Computed values

formula	symmetry	functional	remark	mixing energy relative to CoPtSe4 and NiPtSe4 in the P1 structure [meV per atom]
Pt4Ni3CoSe16	P1	PET-OMat-S (machine-learned potential)	doubtful: it includes the strain energy of another functional's geometry	-3.729